First-principles data

Crystal; Symmetry; Case; Functional; Remark; Result
K2VBr6; C2/m, no. 12; (110) facet, 11.7 Å thick film; PBEsol; -; work function 5.50 eV
4Hc-TaSe2; P6_3mc, no. 186; Cr(Ta) (site 1 of 2), site fraction 1/12; rVV10; -; "N(E) within ~0.4 eV of E_F 0.616 states/eV per atom; spin polarisation near the Fermi level -11.63 %; M_tot per cell 2.074 Bohr magnetons; max. atomic spin moment m_s 2.059 Bohr magnetons"
Na2ScCrSe4; P2/m, no. 10; S(Se) (next to 1 Cr, 3 Na and 2 Sc), site fraction 1/16; rMS-RPBEl; -; "M_tot per cell 12 Bohr magnetons; max. atomic spin moment m_s 3.101 Bohr magnetons"
ZnAlNO; Pca21; (100) surface, 8.2 Å film; LDA; -; CBM depth below vacuum 4.02 eV
HfTa2NbC4; R3m, no. 160; -; r2SCAN; -; N(E) within ~0.4 eV of E_F 0.290 states/eV per atom
HgPH3; P2_1/m, no. 11; freestanding sheet, 2 monolayers; r2SCAN; -; "optical absorption of the free-standing film at λ = 589 nm 0.000 %; optical absorption of the free-standing film at λ = 193 nm 8.756 %"
MoN; Pm-3m; neutral C interstitial, 24-atom cell; PBEsol; -; N(E) within ~0.4 eV of E_F 0.331 states/eV per atom
Sr2Cu4GeAs3; P-4m2, no. 115; Vac(Sr)^{0}, 30-atom cell, μ_i = μ_i(pure element); PBEsol; -; energy of formation 3.66 eV
Sc3Pd2Al3Si; P-62m, no. 189; (10-10) facet, 18.4 Å thick film; r2SCAN; -; work function 3.51 eV
V11Pt; Immm; (001) surface, 6.2 Å film; HSE06; -; N(E) within ~0.2 eV of E_F 0.962 states/eV per atom
Li14MnCuO9; P3; -; HSE06; doubtful; calculated VBM–CBM gap 0.31 eV
Ag2Al7; P-31m, no. 162; (11-20) facet, 5.1 Å thick film; PBEsol; -; work function 4.28 eV
NaLuRhSb; Imm2, no. 44; -; SCAN; -; calculated VBM–CBM gap 0.00 eV
RuNi5; Pmmn; (001) surface, 10.0 Å film; HISS; -; magnetic moment per atom 1.11 μB/atom
SrLaNiO4; I4mm, no. 107; (100) facet, 3.8 Å thick film; PBEsol; -; surface energy 0.99 J/m^2
HfSn4S9Se; -; Vac(S)^{0} (site 9 of 9) in a sheet, 30-atom simulation cell; r2SCAN; -; "calculated largest energy gap near the Fermi level 0.535 eV; calculated occupied-unoccupied gap 0.535 eV"
ScBi2SbSe6; Cm, no. 8; freestanding sheet, 1L; r²SCAN+D3(BJ); -; directional harmonic mean hole mass ⟨1/m_h*⟩⁻¹ 0.716 m_e
CoIn; P6/mmm, no. 191; (10-10) facet, 10.4 Å thick film; r2SCAN; -; "N(E) within ~0.2 eV of E_F 0.436 states/eV per atom; max. atomic spin moment m_s 1.865 Bohr magnetons"
H2Ti6O13; C2/m, no. 12; Vac(O)^{0} (site 4 of 7), 42-atom simulation cell; GAM; -; "M_tot per cell 2 Bohr magnetons; max. atomic spin moment m_s 0.593 Bohr magnetons"
NaMg2AlS4; I-42m, no. 121; -; PET-MAD-S 1.6 (machine-learned potential); -; B_0 52 GPa
Mg3Pt3Al2; P6_3/mcm, no. 193; In(Mg), site fraction 1/12; SCAN+rVV10; -; N(E) within ~0.4 eV of E_F 0.331 states/eV per atom
Zr2PtSi2; Immm, no. 71; (100) facet, 7.6 Å thick film; HSE06; doubtful: it includes the strain energy of another functional's geometry; surface energy 2.39 J/m^2
RbNaMg2P2; P4mm, no. 99; -; optB88-vdW; -; "elastic stiffness constant C13 17.82 GPa; elastic stiffness constant C33 27.81 GPa; elastic stiffness constant C44 8.44 GPa; Poisson's ratio (Hill) 0.267"
Mg2ScVO6; R3, no. 146; -; r2SCAN; -; "calculated largest energy gap near the Fermi level 2.648 eV; calculated occupied-unoccupied gap 2.648 eV"